Formula; Space group; Theory; Result
Ni2PtGe; P4/mmm, tetragonal; DFT-r2SCAN; "average Bader charge of Ni 0.14 e; average Bader charge of Pt -0.76 e; average Bader charge of Ge 0.49 e"
Y6Bi3Sb2Se; C2/m, monoclinic; r2SCAN+rVV10; "average Bader charge of Y 1.72 e; average Bader charge of Bi -1.71 e; average Bader charge of Sb -1.82 e; average Bader charge of Se -1.54 e"